DFT results

compound	space group	system	theory	remark	direction-averaged hole mass mh (harmonic mean) [m₀]
InAl2GaAsPSb2	P1	2 + 2 superlattice	PBEsol	-	0.141
BaLiCuO2	Imma, orthorhombic	m/n superlattice, m = 1, n = 1	PBEsol	-	0.875
GaVO4	P2/c, monoclinic	-	r²SCAN	doubtful	1.112
Ag2SiTeSe2	Cmc2_1, orthorhombic	-	LDA	doubtful	0.492